Calculated properties

RPBE on r2SCAN+rVV10 geometries predicts that single In atom on freestanding 1T-ZrS<sub>2</sub> monolayer with one S vacancy in the top S layer (remark: the same calculation in r2SCAN+rVV10 missed its lab check; the saddle is unconfirmed) has a relative energy of the permeation transition state (reference: isolated atom) of 1.73 eV and an energy at the top of the pass-through path measured from the adatom state on the pristine monolayer of 3.73 eV. r2SCAN on HSE06 geometries gives the phosphorus-carbon pair (P<sub>Si</sub>–C<sub>N</sub>) in β-Si<sub>3</sub>N<sub>4</sub> (charge -1, spin 1/2, on the N site with 3 Si at a mean 1.74 Å, about Cs symmetry, nucleus: Si with 4 N at 1.71 to 1.74 Å, 5.87 Å from the atom with the most spin, mean of 2 alike) (remark: this charge is never the stable one) a spin density integrated over the atom's Voronoi cell of 0.007 electrons. r2SCAN+rVV10 predicts that wurtzite Al0.75Sc0.25N with Ga on 16.7% of the cation sites ((0001) film at +2% biaxial strain, one quasi-random Al28Sc12Ga8N48 cell) (remark: this method missed its lab check) has an ε<sub>∞</sub>,⊥ of 5.03 and an ε<sub>zz</sub>^∞ (z ∥ c) of 5.24. r2SCAN on r2SCAN+rVV10 geometries gives an F atom (bonded to Hf of the surface; accepting an H bond from O) of reacted F2 (split into 2 × F (on Hf)) on amorphous HfO<sub>2</sub> surface with OH at an areal density of 6.7 nm⁻² (0.84 nm⁻² coverage) (remark: one small patch, and a learned potential made the glass; other products may be lower) a F Bader charge (ground state) of -0.74 e, a Bader charge on F in the core-hole state, including the charge of the hole of 0.02 e and an increase in the adsorbate's Bader electron population with the core hole (an overestimate of the charge transfer) of 0.26. r2SCAN on r2SCAN+rVV10 geometries gives an isolated slab with 8 metal-atom layers built from bulk ferroelectric Pca21 ZrO<sub>2</sub> in the (110) orientation (polar axis: c, adsorbed HF: 1 per face, cell area: 37 Å²) (remark: not checked against measurements) a surface energy σ (mean of both faces, relative to the crystal and free HF at 0 K) of 0.47 J m-2, an E<sub>form</sub> from bulk monoclinic P21/c and free molecular HF at 0 K of 187.8 meV per cation, a parent bulk phase energy with the monoclinic (P21/c) bulk set to zero of 50.0 meV per cation and a total-energy change on adsorption per HF added to the pristine slab (negative if stabilizing) of -2.734 eV. rev-vdW-DF2 gives cod adsorbed on Cu(111) (cod: 1,5-cyclooctadiene) an adsorption-induced change in zero-point energy of -0.02 eV, a net QTAIM charge on the adsorbate of 0.01 e, an adsorption-induced work function shift Δφ for a surface area of 0.9 nm² per adsorbate of -0.91 eV and a highest harmonic wavenumber of the adsorbate of 3013 1/cm. transition-state theory on optB88-vdW//r2SCAN+rVV10 predicts that the reaction O-H* + Ru(tmm)(CO)3 → O-Ru(CO)3(tmm·H)* (Ru(tmm)(CO)3 = tricarbonyl(trimethylenemethane)ruthenium) at a full inhibitor layer of 2,2,6,6-tetramethyl-3,5-heptanedione (enol) (bound by Hthd + OH* → C11H19O2* + H2O; 1.4 per nm²), less one molecule per cell, on amorphous SiO2 with 4.1 OH per nm² (1.45 nm² cell, gas at 10 Pa) (remark: not checked against measurements; one patch of a glass that a learned potential made; the slab has a lower form; with estimated vibrations) has an Arrhenius E<sub>a</sub> of the reaction from the adsorbed state at 250 °C of 0.95 eV, a log10 of the rate constant from the adsorbed state in s⁻¹ at 250 °C of 3.0, a log10 of the reverse rate constant in s⁻¹ at 250 °C of 2.6 and a log10 of the forward turnover frequency in s⁻¹ at 250 °C, neglecting the reverse reaction of -1.5. ωB97M-V//ωB97X-D3(BJ) gives the gas-phase ligand exchange Cu(dmap)2 + Si2H6 → CuH(dmap) + CH3N(CH3)CH2CH(CH3)OSiH2SiH3 (dmap: 1-dimethylamino-2-propoxide) (remark: not checked against measurements) a reaction enthalpy ΔH<sub>r</sub> (298 K) of 50.7 kJ/mol, a free enthalpy of reaction Δ<sub>r</sub>G at 100 °C and 1 bar of 37.9 kJ/mol, a free enthalpy of reaction Δ<sub>r</sub>G at 200 °C and 1 bar of 34.3 kJ/mol, a free enthalpy of reaction Δ<sub>r</sub>G at 300 °C and 1 bar of 30.7 kJ/mol and a free enthalpy of reaction Δ<sub>r</sub>G at 400 °C and 1 bar of 27.0 kJ/mol. rev-vdW-DF2 gives atomic O adsorbed on Mo(110) precovered with 1.7 C6H6 per nm² (1.75 nm² cell) (remark: this method missed its lab check on clean surfaces; the clean surface's cell may differ in width) a shift in adsorption energy vs. the clean surface (positive if weaker) of -0.04 eV. DD-r2SCAN gives substitutional zirconium on the gallium site (Zr<sub>Ga</sub>) in InGaZnO<sub>4</sub> (P2/m, #10) (ordered cation arrangement, most stable geometry at each charge q) (remark: not checked against measurements) a relaxation volume for q = +1, E<sub>F</sub> at the VBM of 11.7 Å3, an Ω<sub>rel</sub> for q = +1 with E<sub>F</sub> at the conduction-band minimum of 15.4 Å3, a sensitivity of the defect formation energy to biaxial tensile strain in the (001) plane, charge state +1, electron chemical potential at the VBM of 33 meV/% and a slope of defect formation energy vs. tensile strain, uniaxial stress along [100], charge +1, Fermi level at the valence band edge of 12 meV/%. r²SCAN predicts that an O atom (bonded to 4 In and 1 Zn; 2.93 Å from the defect) at an O vacancy holding one H (charge +1; as H on metal; the missing O was bonded to 2 In and 2 Zn; nearest metals Zn at 1.8 Å, In at 2.2 Å, Zn at 2.6 Å, In at 3.1 Å and Ga at 3.1 Å) in amorphous In-Ga-Zn oxide (In:Ga:Zn = 3:1:1) (remark: such values missed their lab check; a learned potential made the glass) has a ¹⁷O QCC (C_Q) of 2.52 MHz and an asymmetry η<sub>Q</sub> of the quadrupole coupling tensor of 0.89. GGA-PBEsol predicts that the band of the Si-N stretch of NH2 bonded to Si (mixed with the motion of the slab's own bonds; one mode per cell) at the reacting site after the step NH3(g) → NH2* + H* (at two bonded surface atoms (bare Si and bare Si)) on otherwise hydrogen-covered silicon (110) face (slab model with a cell area of 1.3 nm²) (remark: the product may have lower forms) has a band position (harmonic approximation) of 807 1/cm. ωB97X-D3(BJ) gives gaseous Pt(PF3)3 (name: tris(trifluorophosphine)platinum) a zero-point vibrational energy of 0.868 eV. HSE06 on r2SCAN geometries gives an O atom (bonded to 3 In; 1.92 Å from the defect) at interstitial H (charge -1; as a hydroxyl; nearest metals In at 2.7 Å, In at 2.8 Å, In at 2.9 Å, In at 3.0 Å and In at 3.1 Å) in In<sub>2</sub>O<sub>3</sub> (amorphous) (remark: such values missed their lab check; a learned potential made the glass; it may ionize in a larger cell; metals trap two of the electrons, and in HSE06 such forms are almost never as stable as charge +1) a ¹⁷O QCC (C_Q) of 5.07 MHz. harmonic transition-state theory on RPBE//rev-vdW-DF2 predicts that the reaction MoOCl4* → MoOCl3* + Cl* on Si-terminated Mo3Si(110) has a base-10 logarithm of the forward reaction rate constant in s⁻¹ at 200 °C of 12.5, a base-10 logarithm of the forward reaction rate constant in s⁻¹ at 300 °C of 12.5, a base-10 logarithm of the forward reaction rate constant in s⁻¹ at 400 °C of 12.5, a log10 of the reverse rate constant in s⁻¹ at 300 °C, per site at unit coverages of 10.6 and a base-10 logarithm of the reactive sticking coefficient at 300 °C of 0.0. r²SCAN gives a Ga atom (bonded to 4 O; 2.37 Å from the defect) at an O vacancy holding two H (charge +2; as one H on metal and a hydroxyl; the missing O was bonded to 2 In and 1 Ga; nearest metals Ga at 1.9 Å, In at 2.1 Å, In at 2.2 Å, Ga at 3.2 Å and Ga at 3.2 Å) in a-InGaZnO (In:Ga:Zn = 1:3:2) (remark: such values missed their lab check; a learned potential made the glass) a ⁷¹Ga QCC (C_Q) of -19.4 MHz and an asymmetry η<sub>Q</sub> of the quadrupole coupling tensor of 0.38. r²SCAN predicts that an In atom (bonded to 6 O; 3.99 Å from the defect) at an O vacancy holding two H (charge 0; as two H on metals; the missing O was bonded to 3 In and 1 Zn; nearest metals In at 2.1 Å, In at 2.1 Å, In at 2.1 Å, In at 3.3 Å and In at 3.8 Å) in a-InGaZnO (In:Ga:Zn = 4:1:1) (remark: not checked against measurements; a learned potential made the glass; includes a lasting rearrangement of the glass; with the core hole its sign may differ) has an initial-state In 1s core-level binding energy shift relative to the In average in the defect-free film of -0.36 eV and an In 1s binding energy shift without final-state effects, relative to the same atom in the absence of the defect of -0.09 eV. r²SCAN gives the stacking fault on (0001) in NbSi<sub>2</sub> (P6<sub>2</sub>22, #180) (rigid-body shift (1/6)[2-1-10]) (remark: rough) a normal displacement across the fault (positive for expansion) of 0.10 angstrom. transition-state theory on optB88-vdW//r2SCAN+rVV10 gives the reaction O-H* + Ru(EtCp)2 → O-Ru(EtCp)* + EtCpH (Ru(EtCp)2 = bis(ethylcyclopentadienyl)ruthenium) at a full inhibitor layer of acetic acid (bound by AcOH + OH* → C2H3O2* + H2O; 3.4 per nm²) on amorphous WO3 with 4.1 OH per nm² (a model of tungsten's native oxide) (1.46 nm² cell, gas at 10 Pa) (remark: not checked against measurements; from a constrained structure, not a true saddle; one patch of a glass that a learned potential made; with estimated vibrations) an Arrhenius E<sub>a</sub> of the reaction from the adsorbed state at 250 °C of 2.76 eV, a log10 of the rate constant from the adsorbed state in s⁻¹ at 250 °C of -13.4, a log10 of the reverse rate constant in s⁻¹ at 250 °C of -1.2 and a log10 of the reaction probability at 250 °C of -21.4. RPBE on rescaled rev-vdW-DF2 geometries predicts that substitutional C at the Ti site 1.0 Å below the Si-terminated C54-TiSi<sub>2</sub>(111) surface (lattice parameters a < b < c, C moves off the lattice site on relaxation) (remark: the same calculation in rev-vdW-DF2 missed its lab check on pure metals; the clean surface is partly reconstructed) has an energy cost of replacing one titanium atom by carbon, relative to gaseous CH<sub>4</sub> less 2 H<sub>2</sub> and to solid titanium of 4.48 eV. ωB97M-V//ωB97X-D3(BJ) gives the gas-phase dissociative ionization e⁻ + Pt(CO)2(PH3) → Pt(CO)(PH3) + CO⁺ + 2 e⁻ (remark: not checked against measurements) a thermochemical threshold at 0 K of 15.19 eV. RPBE//rev-vdW-DF2 gives the reaction 3 IrCp(CO)2(g) + 5 SiH3N(CH3)2(g) → Ir3Si5(s) + 4 CpH(g) + 5 HCN(g) + 6 CO(g) + 31/2 H2(g) (remark: this method missed its lab check, putting depositions too far uphill) a ΔE<sub>rxn</sub> (electronic) of 10.74 eV, a Gibbs free energy of reaction at 200 °C and 1 bar partial pressure of each gas of -5.72 eV, a Gibbs free energy of reaction at 300 °C and 1 bar partial pressure of each gas of -8.57 eV and a Gibbs free energy of reaction at 400 °C and 1 bar partial pressure of each gas of -11.42 eV. LAK predicts that Au<sub>2</sub>Ga (Cmc2<sub>1</sub>, #36) (relaxed using the r2SCAN functional, a the shortest axis and b the longest) has an average Fermi velocity of 8.93 ×10⁵ m/s. r2SCAN+rVV10 predicts that adsorption system of HI on hydroxylated Al<sub>2</sub>O<sub>3</sub>(0001) (α phase), 15.3 bridging OH nm^-2 (molecularly adsorbed at 0.73 per nm²) (remark: at best metastable, as a reacted form is lower in r2SCAN+rVV10) has a nearest nonbonded approach of adsorbate I to surface O of 2.85 angstrom and a largest Δr(I–H) upon adsorption of 0.021 angstrom.